GFN1-xTB (tight binding) predicts that SiGe in R-3m has a B0 of 78 GPa.
PBE0@PBE predicts that MgCdSTe in R3m (-0.5% biaxial strain in the (11-20) plane) has a theoretical minimum direct band gap of 2.129 eV.